Calculated properties

Within DFT (r2SCAN), an O atom (bonded to 3 Ga at 1.85 to 2.06 Å) in amorphous In-Ga oxide (In:Ga = 1:5) (defect-free, quenched sample 6) (remark: such values missed their lab check; a learned potential made the glass) is found to have a C_Q(¹⁷O) of 5.05 MHz and an EFG asymmetry parameter η of 0.28.
Within DFT (r2SCAN), an O atom (bonded to 2 Ga and 1 Zn; 3.11 Å from the defect) at interstitial H (charge +1; as a hydroxyl; nearest metals Zn at 2.4 Å, Zn at 2.4 Å, Zn at 2.6 Å, Ga at 2.7 Å and Zn at 2.7 Å) in Ga-Zn-O in the amorphous phase (Ga:Zn at. ratio 1:1) (remark: such values missed their lab check; a learned potential made the glass; includes a lasting rearrangement of the glass; the sign means little, as η is near 1) is found to have a C_Q(¹⁷O) of 5.46 MHz and an EFG asymmetry parameter η of 0.90.
An O atom (bonded to 2 In and 1 Ga at 1.84 to 2.06 Å) in amorphous In-Ga oxide (In:Ga = 2:1) (defect-free, quenched sample 6) was studied in DFT (r2SCAN) (remark: such values missed their lab check; a learned potential made the glass), where its C_Q(¹⁷O) equals 4.91 MHz and its EFG asymmetry parameter η equals 0.35.
Within HSE06 on r2SCAN geometries, an O atom (bonded to 3 Ga at 1.82 to 1.95 Å) (the lower in coupling of 2 such) in Ga-Zn-O in the amorphous phase (Ga:Zn at. ratio 5:1) (no defects, quench #3) (remark: such values missed their lab check; a learned potential made the glass) is found to have a C_Q(¹⁷O) of 5.83 MHz.
Within HSE06 on r2SCAN geometries, an O atom (bonded to 2 Ga and 1 Zn at 1.82 to 2.03 Å) (the higher in coupling of 2 such) in Ga-Zn-O in the amorphous phase (Ga:Zn at. ratio 2:1) (no defects, quench #3) (remark: such values missed their lab check; a learned potential made the glass) is found to have a C_Q(¹⁷O) of 5.86 MHz.